First-principles data

CdTe, using the HgTe cell parameters; PBE+D3(BJ); effective mass of electrons 0.05 mₑ [experiment: unstrained CdTe (zincblende, F-43m): electron mass 0.11 m_e (300 K)]
InScO$_{3}$ in P3m1; PBE; effective mass of electrons 0.34 mₑ
Hf$_{2}$ZrS$_{5}$Se in P3m1, biaxially strained by +1.5% in the (0001) plane; r²SCAN+D3(BJ); effective mass of electrons 0.80 mₑ
KFeCr$_{2}$O$_{8}$ in C2/m, biaxially strained by +2% in the (001) plane; PBE (remark: doubtful: the differences between the cells may be largely numerical noise or rounding); effective mass of electrons 1.18 mₑ